{"formula": "BaO₆SrTi₂", "sg": "Fm3̄m, no. 225", "xc": "DFT-PBE", "atomic volume [A^3/atom]": 12.7}